Simulation summary

* HfSi2 in Cmcm, freestanding 0.73 nm (001) film, conduction along [100] at 300 K, 4 atomic planes thick: PBEsol on rescaled r²SCAN geometries (remark: not checked against measurements) ballistic conductance divided by width (Gb/W) 4.07 G₀/nm, ballistic conductance per unit cross-sectional area 0.436 ×10¹⁵ S/m², ballistic conductance per area normalized to the bulk value 1.16, conductivity relative to bulk at the same constant relaxation time 0.869
* TaN in P-6m2, free-standing 0.72 nm thick (0001) film, 5 atomic layers, both faces Ta-terminated, with 6.7 F atoms/nm² adsorbed in an ordered layer on the top face, 300 K, current along [1-100]: r2SCAN meta-GGA (remark: not checked against measurements; magnetic here, unlike the bulk, perhaps spuriously; functionals differ widely on its moments; not relaxed again in its lowest spin state; another spin state competes) ballistic conductance divided by width (Gb/W) 4.05 G₀/nm, ballistic conductance per unit cross-sectional area 0.435 ×10¹⁵ S/m², ballistic conductance per area normalized to the bulk value 12.2, conductivity relative to bulk at the same constant relaxation time 11.7, percentage of ballistic conductance carried by majority-spin electrons 27 %, ballistic conductance ratio G/G_clean (same crystallographic direction) 0.683
* ScAl in Pm-3m, freestanding 0.49 nm (111) film, 5-atomic-layer slab, Al termination on both surfaces, 300 K, current ∥ [1-21]: PBEsol on rescaled r²SCAN geometries (remark: not checked against measurements; partly reconstructed from the ideal cut; functionals differ widely on its moments) width-normalised ballistic conductance for a chemical potential shift of -0.2 eV 1.91 G₀/nm, width-normalised ballistic conductance for a chemical potential shift of -0.1 eV 3.30 G₀/nm, width-normalised ballistic conductance for a chemical potential shift of +0.1 eV 4.16 G₀/nm, width-normalised ballistic conductance for a chemical potential shift of +0.2 eV 2.43 G₀/nm
* Cu in Fm-3m, freestanding 1.14 nm (110) film, 9 atomic layers thick, top surface covered by an ordered oxygen overlayer at 5.5 atoms nm⁻², T = 300 K, current ∥ [001]: r2SCAN meta-GGA (remark: not checked against measurements) ballistic conductance divided by width (Gb/W) 9.12 G₀/nm, ballistic conductance per unit cross-sectional area 0.621 ×10¹⁵ S/m², ballistic conductance per area normalized to the bulk value 0.561, conductivity relative to bulk at the same constant relaxation time 0.323, ballistic conductance ratio G/G_clean (same crystallographic direction) 0.645
* NbAs in I41md, freestanding 0.69 nm (100) film, conduction along [001] at 300 K, 4 atomic planes thick: r2SCAN meta-GGA (remark: not checked against measurements; magnetic here, unlike the bulk, perhaps spuriously; functionals differ widely on its moments; another spin state competes) ballistic conductance divided by width (Gb/W) 1.78 G₀/nm, ballistic conductance per unit cross-sectional area 0.199 ×10¹⁵ S/m², ballistic conductance per area normalized to the bulk value 9.60, conductivity relative to bulk at the same constant relaxation time 7.72, percentage of ballistic conductance carried by majority-spin electrons 51 %
* Cu2Al3 in P-3m1, freestanding 0.78 nm (10-10) film, 7-atomic-layer slab, Al termination on both surfaces, 300 K, current ∥ [1-210]: r2SCAN meta-GGA (remark: not checked against measurements) ballistic conductance divided by width (Gb/W) 9.05 G₀/nm, ballistic conductance per unit cross-sectional area 0.899 ×10¹⁵ S/m², ballistic conductance per area normalized to the bulk value 1.64, conductivity relative to bulk at the same constant relaxation time 1.44
* Ru in P63/mmc, freestanding 2.99 nm (0001) film, 14 atomic layers thick, top surface covered by an ordered fluorine overlayer at 7.9 atoms nm⁻², T = 300 K, current ∥ [11-20]: PBEsol on rescaled r²SCAN geometries (remark: not checked against measurements) width-normalised ballistic conductance for a chemical potential shift of -0.2 eV 49.5 G₀/nm, width-normalised ballistic conductance for a chemical potential shift of -0.1 eV 49.9 G₀/nm, width-normalised ballistic conductance for a chemical potential shift of +0.1 eV 52.2 G₀/nm, width-normalised ballistic conductance for a chemical potential shift of +0.2 eV 52.2 G₀/nm
* Os2Al3 in I4/mmm, freestanding 0.67 nm (101) film, 11 atomic planes, both surfaces truncated at the Al plane 0.59 Å above the next Al plane, current in the [1-1-1] direction at 300 K: PBEsol + non-self-consistent spin-orbit coupling on rescaled r²SCAN geometries (remark: not checked against measurements) width-normalised ballistic conductance for a chemical potential shift of -0.2 eV 2.90 G₀/nm, width-normalised ballistic conductance for a chemical potential shift of -0.1 eV 3.12 G₀/nm, width-normalised ballistic conductance for a chemical potential shift of +0.1 eV 2.64 G₀/nm, width-normalised ballistic conductance for a chemical potential shift of +0.2 eV 2.10 G₀/nm